DFT results

Crystal; Space group; System; Method; Remark; Result
amorphous Ga-Zn-O with Ga:Zn = 2:1; -; O atom (neighbours Ga at 1.82 Å (which has 4 O), Ga at 1.84 Å (4 O), Zn at 2.05 Å (4 O)), defect-free, melt-quenched sample 4, broadened by 1 eV, energy scale aligned to the experimental peak of ZnO; r2SCAN with a full core hole; "such values missed their lab check; a learned potential made the glass"; "oxygen K-edge XAS onset (0.25 Mb cross-section threshold) 532.65 eV; absorption-weighted mean photon energy ⟨E⟩ at the O K edge from 528 to 548 eV 538.67 eV; location of the 1st of 3 maxima in the O K-edge absorption cross-section 534.9 eV; position of the 2nd of 3 oxygen K-edge absorption peaks 537.9 eV; energy of the 3rd of 3 peaks in the O K-edge XAS spectrum 544.6 eV"
reaction Rh(MeCp)(chd)* → Rh(MeCp)* + chd* on Rh(211) precovered with 1.7 (MeCp) per nm²; -; 1.78 nm² cell, chd: 1,3-cyclohexadiene; harmonic transition-state theory on RPBE//rev-vdW-DF2; "the layer has a lower arrangement that the search missed; DFT didn't follow the whole path; may be too fast, as any rise to the separated fragments isn't counted"; log10(sr) at 300 °C, with sr the reactive sticking coefficient without blocking by the layer -29.4
clean Si(001)-2×1, with its top layer of Sb; -; neutral Pb atom on Si's site, 2.36 nm² cell; r2SCAN+rVV10; -; "average Pb–host bond length for Pb in the second atomic layer 2.73 angstrom; average Pb–host bond length, third atomic layer, between dimer rows 2.61 angstrom; mean Pb–host bond length in the fourth atomic layer (between the dimer rows) 2.60 angstrom; average Pb–host bond length, fourth atomic layer, beneath a dimer row 2.56 angstrom; mean distance from lead in the sixth atomic layer to its bonded host neighbours 2.57 angstrom; mean nearest-neighbour Pb–host distance in the ninth atomic layer 2.57 angstrom"
homogeneous gas-phase protolytic reaction between TiBr3F and HF producing TiBr2F2 and HBr; -; -; PW6B95-D3(BJ)//ωB97X-D3(BJ); the same calculation in ωB97M-V missed its lab check on activation energies; Δ‡H at 298 K (singlet PES, referenced to separated reactants) 31.5 kJ mol⁻¹
interstitial-type O defect near the boundary of non-crystalline HfO2 on non-crystalline In3GaZn2O8; -; 1.0 Å inside amorphous HfO2 from interface 1, 2×Hf + 1×O + 1×Zn bonding in charge state +2, 1×Hf + 1×In + 1×Zn in charge state -2; HSE06; "one site in one model; this method missed its lab check"; isotropic 17O hyperfine parameter at the most spin-polarized atom in charge state -1 -46.1 MHz
MgO; Fm-3m, No. 225; diffusion of interstitial palladium, path: the lowest for long-range travel, charge 0; HSE06; not checked against measurements; "minimum eigenvalue of ΔPij = Pij(saddle) − ⟨Pij(ground state)⟩, averaged over orientations, P being the elastic dipole tensor (positive for expansion) -3.0 eV; ΔP2 (ΔP1 ≤ ΔP2 ≤ ΔP3), principal values of the saddle-point elastic dipole minus the orientation-averaged ground-state dipole, positive = expansive 0.3 eV; largest eigenvalue of ΔPij = Pij(saddle) − ⟨Pij(ground state)⟩ averaged over orientations (positive for lattice expansion) 4.3 eV"
rutile-phase GeO2 (space group P42/mnm) with 4.17% of the Ge atoms replaced by Ta (1.5×10²¹ cm⁻³); -; neutral dopants in a periodic supercell, undoped r2SCAN lattice parameters, without SOC; HSE06 on r2SCAN geometries; not checked against measurements; "M_tot per dopant 1 μ_B; local magnetic moment of Ta 0.72 μ_B; moment carried by the atoms neighbouring tantalum -0.06 μ_B"
reaction Cu(dmap)2* + H* → Cu(dmap)* + Hdmap* on Al/Cu-terminated θ-CuAl2(101); -; Hdmap: 1-dimethylamino-2-propanol, dmap: 1-dimethylamino-2-propoxide; harmonic transition-state theory on RPBE//rev-vdW-DF2; "the barrier may be far too high, as the path may not begin at the reactant's lowest pose; only an estimate, as no saddle converged"; lg(k_rev/s⁻¹) at 300 °C, site-normalised, unit coverages 5.5
the reaction Si(CH3)3(OC(CH3)(CHC(CH3)(O)))* → acac* + Si(CH3)3* on Cu(111); -; acac: acetylacetonate; rev-vdW-DF2; not checked against measurements; ΔEr (each adsorbed species calculated separately) 0.55 eV
SiH2CH3* → CH3* + SiH2* on the Si/Ti-terminated C54-TiSi2(131) surface, indexed with a < b < c; -; -; harmonic transition-state theory on optB88-vdW//rev-vdW-DF2; "the same calculation in rev-vdW-DF2 missed its lab check on barriers; the saddle has no imaginary mode on a rigid slab"; "lg(k_fwd/s⁻¹) at 200 °C 7.6; lg(k_fwd/s⁻¹) at 300 °C 8.5; lg(k_fwd/s⁻¹) at 400 °C 9.1; lg(k_rev/s⁻¹) at 300 °C, site-normalised, unit coverages 9.8"
aqueous cleavage of the Si-Si bond of Si(OH)-Si at a corner of a ten-atom cage cut from silicon and capped with H, as on a (111) face (a cluster model of silicon) by HF with H3O⁺; -; reactants plus 3 explicit H2O, preformed etchant complex conc. 1 M, associative mechanism; r2SCAN-D4/SMD//B3LYP-D4; "this method missed its lab check; the change with temperature is unreliable; a lower path may exist"; log10 of the reaction rate per bond in 1/s from the Eyring equation at 80 °C with the preassociated etchant complex at 1 M -4.8
nonstoichiometric perovskite BaZrO3 missing 1 Zr and 2 O per 8-formula-unit supercell; -; most stable configuration found, stress-free, Pm symmetry; r2SCAN+rVV10; not checked against measurements; "O weight at the valence band maximum (VBM) 0.94; Zr weight at the valence band maximum (VBM) 0.05; O character of the CBM 0.37; Ba character of the CBM 0.32; Zr character of the CBM 0.31"